{"formula": "gaseous Mg(OMe)", "case": "name: methoxomagnesium", "xc": "ωB97X-D3(BJ)", "R_Mg–O [Å]": 1.774}
{"formula": "Rh(111) surface, no adsorbates or surface termination groups", "case": "reaction Me* + H* → CH4 (ligand's removal by adsorbed hydrogen; following CH4 → Me* + H*), 0.99 nm² cell", "xc": "transition-state theory on r²SCAN+rVV10", "remark": "not checked against measurements; r2SCAN+rVV10's magnetism here may be an artefact; the reference surface isn't in its lowest form", "log₁₀ of the first-order rate constant for barrier crossing at 100 °C, in s⁻¹": 5.3, "log₁₀ of the first-order rate constant for barrier crossing at 200 °C, in s⁻¹": 7.3, "log₁₀ of the first-order rate constant for barrier crossing at 300 °C, in s⁻¹": 8.6, "log₁₀ of the first-order rate constant for barrier crossing at 400 °C, in s⁻¹": 9.5}
{"formula": "amorphous In-Ga-Zn oxide (In:Ga:Zn = 2:2:1)", "case": "O atom (bonded to 3 In and 1 Zn; 3.68 Å from the defect) at interstitial H (charge -1; as H on metal; nearest metals Ga at 1.7 Å, Zn at 1.7 Å, In at 3.0 Å, Ga at 3.0 Å and In at 3.2 Å)", "xc": "DFT (r2SCAN)", "remark": "not checked against measurements; a learned potential made the glass; usually not the lowest form at this charge; includes a lasting rearrangement of the glass; without the cell's charged background, about 0.2 eV higher per unit of positive charge; with the core hole its sign may differ", "initial-state contribution to the O 1s binding energy shift from the average over O atoms in the defect-free film [eV]": 0.01, "O 1s binding energy shift in the initial-state approximation, relative to the same atom without the defect [eV]": -0.24}
{"formula": "product adduct in the gas-phase ligand-exchange reaction of MoO₂Cl₂ with Si₂H₆ to give MoH(O)₂Cl and SiH₃SiH₂Cl", "case": "singlet", "xc": "ωB97X-D3(BJ)", "Si-Cl internuclear distance for the bond formed in going from reactants to products [Å]": 2.10, "Si-Cl Mayer bond order (bond formed by the reaction)": 0.96}
{"formula": "PSG with a cation fraction P/(P + Si) of 1/9 (model Si₃₂P₄O₇₄)", "case": "one CO molecule, at one cell's bottleneck, in a ring of 8 Si and 8 O atoms, centred 1.76 Å from the nearest atom of the undisturbed glass, closest contact C to O 2.41 Å", "xc": "rev-vdW-DF2 on r²SCAN+rVV10 geometries", "remark": "not checked against measurements; the glass is a bond-switching model", "activation energy for permeation, from the gas phase to the top of the easiest path through the glass [eV]": 1.03, "energy barrier for diffusion along the easiest path through the glass (highest point minus lowest-energy site) [eV]": 1.28}
{"formula": "amorphous InZnO_x (In/Zn = 1/2)", "case": "O atom (bonded to 2 In and 2 Zn; 2.87 Å from the defect) at an O vacancy holding one H (charge +1; as H on metal; the missing O was bonded to 1 In and 2 Zn; nearest metals Zn at 1.9 Å, In at 2.0 Å, Zn at 2.0 Å, In at 3.2 Å and Zn at 3.3 Å)", "xc": "DFT (r2SCAN)", "remark": "such values missed their lab check; a learned potential made the glass; the sign means little, as η is near 1", "C_Q(¹⁷O) [MHz]": -3.34, "quadrupolar asymmetry parameter ηQ": 0.94}
{"formula": "the gas-phase dissociative ionization e⁻ + NbF3Cl2 → NbF2Cl2 + F⁺ + 2 e⁻", "xc": "r²SCAN-D4//ωB97X-D3(BJ)", "remark": "not checked against measurements", "Eth (thermochemical, 0 K) [eV]": 22.65}
{"formula": "second transition state in the aqueous oxidation of the Ge-Si bond of Ge(OSiH3)2(SiH3)-SiH3 (a cluster model of SiGe under its native oxide) by H2O2", "case": "3 further explicit waters, etchant at 1 mol/L, multistep oxidation; at this point: Ge-O forms, O-O breaks and 2 H transfers", "xc": "ωB97M-V/SMD//B3LYP-D4", "Wiberg bond order between the central Ge and the leaving Si": 0.18, "central Ge atomic charge (IAO) [e]": 0.50, "partial charge on the leaving silicon from intrinsic atomic orbital analysis [e]": 0.93, "Ge-O WBO (bond being formed)": 0.07}
{"formula": "amorphous In-Ga-Zn oxide (In:Ga:Zn = 4:2:3)", "case": "In atom (bonded to 6 O; 2.65 Å from the defect) at interstitial H (charge -1; as a hydroxyl; nearest metals In at 2.3 Å, In at 2.5 Å, Zn at 2.5 Å, In at 2.6 Å and In at 2.8 Å)", "xc": "DFT (r2SCAN)", "remark": "such values missed their lab check, which had only other elements; a learned potential made the glass; metals trap two of the electrons, and in HSE06 such forms are almost never as stable as charge +1", "nuclear quadrupole interaction constant C_Q(¹¹⁵In) [MHz]": -164, "quadrupolar asymmetry parameter ηQ": 0.72}
{"formula": "Σ31 (7-32)[11-2] symmetric tilt grain boundary in bcc Mo", "xc": "DFT (PBEsol)", "remark": "not checked against measurements", "separation work [J/m2]": 4.84}
{"formula": "Co(0001) (clean surface)", "case": "ordered monolayer of the phosphonic acid C4H11O3P (R-PO(OH)2 → RPO3* + H2, R = butyl)", "xc": "BEEF-vdW on rev-vdW-DF2 geometries", "remark": "this kind of calculation missed its lab check", "surface coverage that minimizes the energy per molecule (out of 3.17, 3.81 and 4.76) [molecules/nm²]": 4.76}
{"formula": "one K atom on free-standing pristine monolayer h-BN", "xc": "rev-vdW-DF2 on r²SCAN+rVV10 geometries", "remark": "the same calculation in r2SCAN+rVV10 missed its lab check", "E_bind at the most favourable binding site, free-atom reference, positive when bound [eV]": 0.22, "transition-state energy relative to the isolated atom, for passage through the sheet [eV]": 10.60}
{"formula": "hydrogen interstitial defect in a-In-Ga-O, In/Ga = 1/1", "case": "180-atom sample no. 4", "xc": "DD-PBE0 + transition-state theory with r²SCAN prefactors", "remark": "a learned potential made the glass; the activation energy is too high, to judge by measurements", "log10 D_eff [cm²/s] (T = 100 °C, EF = CBM, trapping at q = -1)": -21.9, "log10 D_eff [cm²/s] (T = 200 °C, EF = CBM, trapping at q = -1)": -17.4, "log10 D_eff [cm²/s] (T = 300 °C, EF = CBM, trapping at q = -1)": -14.5, "log10 D_eff [cm²/s] (T = 400 °C, EF = CBM, trapping at q = -1)": -12.4}
{"formula": "gas-phase dissociative electron attachment e⁻ + TeEtF → TeF⁻ + C2H5", "xc": "CCSD(T)//ωB97X-D3(BJ)", "remark": "not checked against measurements", "Eth (thermochemical, 0 K) [eV]": 0.11}
{"formula": "Al3Lu", "sg": "Pm-3m", "xc": "RPBE + defect scattering theory", "remark": "not checked against measurements; this defect holds the excess only above a site fraction of about 6e-03 at 400 °C", "residual resistivity per at.% excess Al in the dilute limit, with Al_Lu antisite defects [μΩ cm]": 11.0}
{"formula": "gas-phase ion-pair formation e⁻ + InH3(NCMe) → InH2(NCMe)⁺ + H⁻ + e⁻", "case": "NCMe: acetonitrile", "xc": "ωB97M-V//ωB97X-D3(BJ)", "remark": "not checked against measurements", "Eth (thermochemical, 0 K) [eV]": 7.71}
{"formula": "alpha-quartz O₂Si", "case": "C_Si-Ge_Si associate, charge 0, C1 symmetry, local vibrational mode: the 5th highest of 5, in a phonon gap", "xc": "DFT (r2SCAN)", "remark": "may lie within the host's longitudinal optical band", "fraction of the mode's kinetic energy on an O atom 1.40 Å from the defect's C (smaller fraction of 2 such atoms)": 0.04}
{"formula": "CoSi₂", "sg": "Fm3̄m", "case": "H atoms randomly occupying interstitial sites, 2.9 per 100 lattice sites", "xc": "DFT (PBEsol)", "mass density [g cm⁻³]": 5.07, "volume dilatation referred to a perfect lattice of as many sites (uncertain by no less than 0.5 percentage points) [%]": 0.4}
{"formula": "α-Al2O3", "sg": "R-3c", "case": "As on O's site, in its lowest form at each charge", "xc": "DD-r²SCAN", "remark": "the supercell may bias an open shell's anisotropy; not checked against measurements", "lowest eigenvalue of the elastic dipole tensor in charge state 0 (positive for lattice expansion) [eV]": 19.5, "P2 (q = 0), elastic dipole tensor eigenvalue with P1 ≤ P2 ≤ P3 (positive for expansion) [eV]": 35.3, "maximum eigenvalue of the elastic dipole tensor Pij for q = 0 (positive = expansive) [eV]": 45.3}
{"formula": "a-InGaZnO (In:Ga:Zn = 1:3:2)", "case": "O atom (bonded to 1 In, 1 Ga and 1 Zn; 2.70 Å from the defect) at an O vacancy holding two H (charge +2; as one H on metal and a hydroxyl; the missing O was bonded to 1 Ga and 3 Zn; nearest metals Ga at 1.7 Å, Zn at 2.1 Å, Zn at 2.2 Å, Zn at 2.7 Å and Ga at 3.0 Å)", "xc": "HSE06 on r²SCAN geometries", "remark": "such values missed their lab check; a learned potential made the glass; includes a lasting rearrangement of the glass", "C_Q(¹⁷O) [MHz]": 4.60}
{"formula": "gaseous RuF6", "case": "name: ruthenium hexafluoride", "xc": "ωB97M-V//ωB97X-D3(BJ)", "Ru 4d AO contribution to the excess-electron MO (optimized anion) [%]": 51, "F 2p AO contribution to the excess-electron MO (optimized anion) [%]": 46, "r_rms (added-electron orbital, anion at its optimized geometry) [Å]": 1.4}
{"formula": "amorphous In-Ga-Zn oxide (In:Ga:Zn = 1:3:6)", "case": "Zn atom (with a share of the trapped electrons; neighbours O at 1.99, 2.00 and 2.07 Å; nearest metal Zn at 2.50 Å; 1.88 Å from the defect) at an O vacancy (charge 0; the missing O was bonded to 1 Ga and 3 Zn; nearest metals Zn at 1.5 Å, Zn at 1.6 Å, Zn at 1.9 Å, Ga at 2.6 Å and Zn at 3.1 Å)", "xc": "LAK ΔSCF on r²SCAN geometries", "remark": "not checked against measurements; a learned potential made the glass; includes a lasting rearrangement of the glass", "Zn 2p XPS binding energy shift vs. the mean over Zn atoms in the defect-free film [eV]": -0.21}
{"formula": "zinc-blende InP", "case": "B_In-Hᵢ associate, in its lowest form at each charge", "xc": "hybrid DFT (HSE06)", "thermodynamic transition level ε(+1/-1) relative to the valence band maximum at a hydrostatic volumetric strain of -1.5% [eV]": 1.000, "thermodynamic transition level ε(+1/-1) relative to the valence band maximum at a hydrostatic volumetric strain of +1.5% [eV]": 1.062, "defect level (+1/-1) above Ev with -2% biaxial strain in the (001) plane, in the energetically preferred orientation [eV]": 0.922, "defect level (+1/-1) above Ev with +2% biaxial strain in the (001) plane, in the energetically preferred orientation [eV]": 0.946, "Fermi level above EV at which the stable charge state changes between +1 and -1, for the lowest-energy defect orientation at -1% strain under uniaxial stress along [110] [eV]": 0.971, "Fermi level above EV at which the stable charge state changes between +1 and -1, for the lowest-energy defect orientation at +1% strain under uniaxial stress along [110] [eV]": 1.010}
{"formula": "gaseous SeCl(SMe)", "case": "name: chloro(methanethiolato)selenium", "xc": "ωB97M-V without VV10//ωB97X-D3(BJ)", "dipole moment [D]": 2.32}